Simulation summary

With HSE06 on r2SCAN geometries, we obtain for a Zn atom (bonded to 4 O; 2.89 Å from the defect) at interstitial H (charge -1; as a hydroxyl; nearest metals Zn at 2.3 Å, In at 2.6 Å, In at 2.7 Å, In at 2.8 Å and Ga at 2.9 Å) in InGaZnO₄ in a low-density amorphous state at 4.75 g/cm³ (remark: such values missed their lab check; a learned potential made the glass; metals trap two of the electrons, and in HSE06 such forms are almost never as stable as charge +1; includes a lasting rearrangement of the glass) a quadrupole coupling C_Q of ⁶⁷Zn of -19.2 MHz.